DFT results

Within CCSD(T)//ωB97X-D3(BJ), the gas-phase dissociation GaMe3(AsH3) → GaMe3 + AsH3 (remark: not checked against measurements) is found to have a dissociation energy at 0 K of 0.22 eV.